Simulation summary

We ran r2SCAN on B at the Σ5 (001) twist grain boundary in bcc W (most stable interstitial site, one solute atom per 1.00 nm²) (remark: this method missed its lab check) and found that its solute trapping energy relative to an interstitial site in bulk W, negative if trapped is -4.51 eV.